Mg8Hg3BeS12 (space group P1), (3-12) surface; r2SCAN; surface energy 0.54 J/m2